Computed values

According to r2SCAN, the neutral point defect Vac(N) in Ti₃HfCN₃ in Pm-3m (supercell of 32 atoms) has a density of states within about 0.4 eV of the Fermi level of 0.366 states/eV per atom.
According to r2SCAN, the (11-20) surface plane of PtAu₃ in P-6m2 (8.4 Å thick film) has a surface energy of 1.24 J/m2.
According to r2SCAN, the neutral point defect Vac(Si) in Sr₂IrCoSi₂ in P-4m2 (supercell of 24 atoms) has a mean outward shift of the defect site's first shell of neighbours of -0.037 Å and a largest shift of a host atom of 0.127 Å.
According to PET-MAD-S 1.6 (machine-learned potential), the point defect Zn(Nb) in A15 Nb₃Pt (1 of 24 replaced) has a substitution energy of 0.28 eV.
At the vdW-DF3-opt1 level, Ta₆Ru₅Rh in C2/m shows a density of states within about 0.4 eV of the Fermi level of 0.646 states/eV per atom.
At the HSE06 level, NiAs-type nickel polonide shows a density of states within about 0.2 eV of the Fermi level of 0.431 states/eV per atom and a mean Fermi velocity of 7.218 10⁵ m/s.
According to SCAN+rVV10, the (001) surface plane of Rb₂TiBr₄I₂ in C2/m (12.4 Å thick film) has an ionization energy of 6.12 eV.
At the PET-MAD-S 1.6 (machine-learned potential) level, RbLiH2Br3Cl in P1 shows an energy of formation of -1.20 eV/atom.
According to LDA, the (100) surface of Cs2CuBrCl6 in I4/mmm (15.0 Å film) (remark: doubtful: it includes the strain energy of another functional's geometry) has a surface energy of 0.21 J/m2.
At the HSE06 level, SnGe2SiSeS7 in P1 shows a theoretical band gap of 3.38 eV.
According to HSE06, the point defect P(Sb) in FrMnSb in P4/nmm (1 of 8 replaced) has a theoretical widest gap near the Fermi level of 1.248 eV, a theoretical gap between filled and empty levels of 1.248 eV, a net spin moment of the cell of 0.000 μB and a largest spin moment on one atom of 4.600 μB.
According to PBEsol, triclinic copper tungstate (remark: not the ground state; doubtful: the run may have ended in a false, metastable or unconverged electronic or spin state) has a theoretical widest gap near the Fermi level of 1.837 eV and a theoretical gap between filled and empty levels of 0.000 eV. In experiments on CuWO4 (P-1), the band gap is 2.25 eV.
According to r2SCAN, Hf₄Zr₂FeAs₂ in Amm2 has a volume of 18.9 Å³/atom.
At the r2SCAN level, a neutral Sb interstitial in CsKAgSb in P21/m (32-atom cell) shows a largest shift of a host atom of 0.757 Å.
According to PBEsol, the point defect As(Te) in CaLaCuSe₂Te in Cmcm (1 of 6 replaced) (remark: doubtful: the moment doesn't fit the electron count, so bands are partly filled on this k-mesh) has a net spin moment of the cell of 0.576 μB and a largest spin moment on one atom of 0.106 μB.
According to HSE06, strontium indate in P2₁/m has a mean distance from Sr to its 7 nearest neighbours of 2.672 Å.